DFT results

WC (tungsten carbide) in P-6m2, vacancy-mediated migration of Ge, occupying the W lattice site, associated with a missing W atom by PBEsol on r2SCAN geometries (remark: not checked against measurements; activation energies built on it missed their lab check) -> in-plane migration barrier, (001) plane 3.49 eV, upper limit on the migration energy for diffusion in all three dimensions 4.14 eV, energy of the highest solute–vacancy exchange transition state above the lowest-energy solute–vacancy pair 0.29 eV
otherwise clean Ge(001)-2×1 under +1.5% in-plane strain, reaction SiH2Cl* → SiH2* + Cl* (decomposition of an adsorbed fragment; the group's Cl moves to a surface Ge atom that is three or more bonds from its site, and its Si atom bonds to a surface Ge atom that is two bonds from its site) at the two atoms of one dimer (Ge-SiH2Cl and Ge-Cl), periodic surface cell, 2.64 nm² by RPBE//r2SCAN+rVV10 (remark: not checked against measurements; a state with two lone dangling bonds may have a lower, spin-polarized form) -> reaction energy, E(products) − E(reactants) 0.65 eV
amorphous Ga-Zn mixed oxide with a molar Ga-to-Zn ratio of 1:2, Zn atom (bonded to 4 O; 3.17 Å from the defect) at an O vacancy (charge +2; the missing O was bonded to 1 Ga and 3 Zn; nearest metals Ga at 2.1 Å, Zn at 2.3 Å, Zn at 2.4 Å, Zn at 2.5 Å and Zn at 3.2 Å) by LAK on r2SCAN geometries (remark: such values missed their lab check; a learned potential made the glass) -> ⁶⁷Zn quadrupole coupling constant (C_Q) -17.0 MHz
Si,Ti-codoped polar orthorhombic HfO2 (Pca2₁) with 6.25% Si and 6.25% Ti on the cation sites, zero stress, single Hf28Si2Ti2O64 SQS, homogeneous polarization switching via the tetragonal phase by HSE06 on r2SCAN+rVV10 geometries (remark: not checked against measurements; the polar phase is strongly distorted; the tetragonal structure is distorted) -> polarization reversal barrier 30.0 meV per formula unit